r²SCAN predicts that a (130) slab of BiMg2O2(AsO4) in #63 (remark: may be polar) has an E_surf of 1.12 J m⁻².
r²SCAN predicts that BaY4Si5O17 in #11 has a rigidity modulus of 53 GPa and a Young modulus of 139 GPa.
HSE06+D3 predicts that La2S3 in #62 has a theoretical electronic band gap of 1.61 eV. Experiment gives La2S3 (phase not stated) a band gap of 2.7 eV.
PBE0 predicts that PbZrO4 in #13 has an electronic part of the relative permittivity (ε_el) of 4.78, a min. optical phonon freq. (Γ point) of 104 cm-1 and a highest Γ-point phonon frequency including LO–TO splitting of 720 cm-1.
HSEsol gives Bi2Ge3O9 in #176 a formation energy of -1.60 eV per atom.
HSE predicts that AgZnGaTe3 in #8 has a formation energy of -0.46 eV per atom.
HSEsol predicts that CuAu-I ordered In0.5Ga0.5As in #115 has a theoretical electronic band gap of 0.70 eV. In the lab, In0.5Ga0.5As (alloy) shows a band gap of 0.8 eV (polycrystal, 100 K, direct, n = 5e16 to 2.5e18 cm-3, photoconductivity).
r²SCAN predicts that BiPtSe in #198 has a volume of 22.9 Å³/atom.